DFT results

Task: estimate the transition-state theory on optB88-vdW//r2SCAN+rVV10 (no better than guessing on published processes) result for the initial uptake of isopropoxodimethylaluminium with no inhibitor on Cu2O(100) with 5.6 bridging OH per nm² (a model of copper's native oxide) versus amorphous SiO2 with 4.1 OH per nm² (precursor at 10 Pa) (remark: r2SCAN+rVV10 missed its lab check on sticking probabilities; first steps on ideal surfaces, not a film's selectivity; one patch of a glass that a learned potential made; the reference surface relaxed to a lower form; the slab has a lower form; this approach missed its lab check on selectivity; uptake on SiO2 may be too high).
Answer: log10 of the uptake rate on oxidised Cu over that on SiO2 (150 °C) 0.0, log10 of the uptake rate on oxidised Cu over that on SiO2 (250 °C) 0.0 and log10 of the uptake rate on oxidised Cu over that on SiO2 (350 °C) 0.0